Simulation summary

| Crystal | Space group | System | Functional | Remark | Result |
|---|---|---|---|---|---|
| bare monoclinic-phase ZrO2 (-111) substrate | - | surface Zr atom (bonded to 6 O, and to N of the adsorbate; 0.8 Å below the adsorbate-free surface's top heavy atom) beside intact adsorbed SiMe3(NHSiMe3), adsorption density 0.75 nm⁻² | r2SCAN on r2SCAN+rVV10 geometries | at best metastable, as a reacted form is lower | Bader charge of Zr (ground state) 2.64 e; Bader charge of Zr (with the core hole, counting its charge) 2.68 e |
| HfZrO4 (HZO) | Pc, No. 7 | yttrium replacing hafnium, polar orthorhombic phase, Hf and Zr in alternate (001) planes, charge -1, atom: Zr with 7 O at 2.04 to 2.31 Å, 3.7 Å from the defect | r2SCAN | - | Bader charge of Zr (ground state) 2.66 e; change in the Bader charge of Zr (from the perfect crystal) -0.01 e |
| CH3-terminated amorphous SiO2 (4.1 Si-CH3 nm⁻²) | - | Zr atom (in a molecule with no bond to the surface; bonded to 4 N) of intact adsorbed Zr(NEtMe)4, adsorption density 0.69 nm⁻² | r2SCAN on r2SCAN+rVV10 geometries | one small patch, and a learned potential made the glass | Bader charge of Zr (ground state) 2.33 e; Bader charge of Zr (with the core hole, counting its charge) 2.23 e; adsorbate's gain of Bader electrons with the core hole (which overstates the charge transfer) 0.05 |